DFT results

SevenNet-l3i5 (machine-learned potential) gives a substitutional silver impurity at the palladium site (site 3 of 4) in keithconnite (Pd20Te7) (site fraction 1/20) a substitution energy E_sub of 0.23 eV.